Calculated properties

tetragonal Fe3Ni (P4/mmm)
functional: DFT-r2SCAN
magnetic moment: 2.3 μ_B/atom

hexagonal Hf5Co3 (P6_3/mcm)
functional: DFT-r2SCAN
magnetic moment: 0.0 μ_B/atom

tetragonal SrCoN (P4_2/mmc)
functional: DFT-r2SCAN
magnetic moment: 0.0 μ_B/atom

cubic Zr4Co7Ge6 (Im-3m)
functional: DFT-r2SCAN
magnetic moment: 0.1 μ_B/atom

tetragonal Cs5BaI8 (I-4)
functional: r²SCAN+rVV10
magnetic moment: 0.1 μ_B/atom

BaSc2As2 (I4/mmm)
functional: r²SCAN+rVV10
magnetic moment: 0.0 μ_B/atom

monoclinic Ag3ReBr6Cl2 (C2/m)
functional: r²SCAN+rVV10
magnetic moment: 0.2 μ_B/atom

tetragonal Tl2NpI2Cl4 (I4/mmm)
functional: r²SCAN+U
magnetic moment: 0.0 μ_B/atom

Lu5Sn3O (I4/mcm)
functional: DFT-r2SCAN
magnetic moment: 0.1 μ_B/atom

tetragonal Ti4CoAg (P4/mmm)
functional: DFT-r2SCAN
magnetic moment: 0.1 μ_B/atom

TlMnSn2Cl8 (P-1)
functional: r²SCAN+U+rVV10
magnetic moment: 0.3 μ_B/atom

monoclinic TiCr6Mn2 (C2/m)
functional: DFT-r2SCAN
magnetic moment: 0.0 μ_B/atom

NiPt4Cu (P4/mmm)
functional: DFT-r2SCAN
magnetic moment: 0.3 μ_B/atom

triclinic WBrCl3 (P-1)
functional: r²SCAN+U+rVV10
magnetic moment: 0.0 μ_B/atom

tetragonal TaVRu (P4/nmm)
functional: DFT-r2SCAN
magnetic moment: 0.1 μ_B/atom

hexagonal BaRh2 (P6_3/mmc)
functional: DFT-r2SCAN
magnetic moment: 0.0 μ_B/atom